compound & space group & system & method & remark & lowest zone-center optical phonon frequency (negative if imaginary) [cm^-1] \\
\hline
Al₂GaP₂As & No. 44 & +4.5% shear, axes [001] and [100] & PBE & - & 98.53 \\
HgZnS2 & P63mc & +1.6% uniaxial strain along [11-20] & MACE-MPA-0+D3(BJ) (machine-learned potential) & - & 26.58 \\
ordered Hg₀.₅Zn₀.₅Se₀.₅Te₀.₅ & No. 160 & +2% strain applied along the [112̄0] axis & PET-OMAD-S+D3(BJ) (machine-learned potential) & - & 24.56 \\
BAs & No. 194 & -1% equibiaxial strain in (0001) & rev-vdW-DF2 & - & 25.32 \\
NbTi₃Si₄ & No. 47 & - & PET-OMAD-S (machine-learned potential) & - & -31.77 \\
BiCoZr & No. 216 & - & PBEsol & - & 179.7 \\
Al₂Cu & No. 139 & lattice parameters set to RuAl₂ values & PET-OMat-S (machine-learned potential) & - & 188.8 \\
Lu & P63/mmc & - & r2SCAN & doubtful: the pseudopotential, basis or grid may have caused an error & 72.62 \\
Li2PdGa & F-43m & - & MACE-MPA-0 (machine-learned potential) & - & 138.8 \\
ordered Hg₀.₅Cd₀.₅Se & No. 156 & pressurized to 3 GPa & PBE & - & 20.67 \\
B2 RuAl & - & -2% strain applied along the [111] axis & PBEsol & - & 317.2 \\
Ge₂SiC & No. 25 & - & PET-MAD-S 1.6 (machine-learned potential) & doubtful: it relaxed to a cell whose proportions differ from the given one's by over 8% & 145.6 \\
PtIrGeSi & No. 6 & - & PET-OMAD-S (machine-learned potential) & - & 63.73 \\
AlNb & No. 187 & - & PET-OMat-S (machine-learned potential) & - & 204.0 \\
AlGa3P4 & P-43m & -3% biaxial strain in the (001) plane & PBEsol & - & 89.18 \\
ordered Ge₀.₇₅Si₀.₂₅ & No. 187 & -2% strain applied along the [0001] axis & PBEsol & - & 46.09 \\